Calculated properties

Calculations on Pt2NiCu3 in C2/m with r²SCAN+rVV10 yield a ΔE_f of -0.1 eV/atom.
Calculations on Re2SSe3 in P-1 with r²SCAN+D3(BJ)-ATM+SOC (remark: doubtful) yield a hole effective mass (harmonic mean over directions) of 1.402 m0.
With r²SCAN+rVV10, we obtain for a neutral Hf-on-Al antisite in HfCoAl in P31m (27-atom cell) a mean density of states in a window of roughly ±0.4 eV centred on E_F of 0.618 states/eV per atom.
Calculations on the (11-20) surface plane of Mg4PtSi2 in R-3m (4.4 Å slab) with DFT-PBEsol yield a surface energy σ of 0.9 J/m2.
Calculations on the (001) surface plane of AlAuCaMg in C2/m (22.7 Å slab) with optPBE-vdW yield an E_vac − E_F of 3.5 eV.
With DFT-r2SCAN, we obtain for Au2CuPd2 in C2/m a cell length a of 8.857 Å, a b-axis length of 3.875 Å, a cell length c of 8.937 Å, a theoretical density of 14.52 g cm⁻³, an avg. NN distance r_NN of 2.751 Å and a conventional unit cell angle β of 90.38 degrees.
With SG4, we obtain for W at the Nb position (WNb) (next to 2 Au and 12 Nb) in Au2Nb3 in I4/mmm (16.7% W doping) a mean density of states in a window of roughly ±0.4 eV centred on E_F of 0.600 states/eV per atom.
Calculations on the (0001) surface plane of BLa2Pd6 in P-3m1 (21.2 Å slab) with GAM yield an E_vac − E_F of 3.7 eV.